Calculated properties

Pb2SnRuO6 [P4/mmm, no. 123]; DFT (PBEsol) (remark: doubtful); density of states within about 0.2 eV of the Fermi energy: 0.357 states/eV per atom; maximum local spin moment: 0.788 μB
Ti2VCN2 [Imm2, no. 44]; DFT (LDA); density of states within about 0.2 eV of the Fermi energy: 0.460 states/eV per atom